Simulation summary

NiIn2 (Fm-3m)
functional: r²SCAN
mean Bader charge on nickel atoms: -0.60 e
mean Bader charge on indium atoms: 0.30 e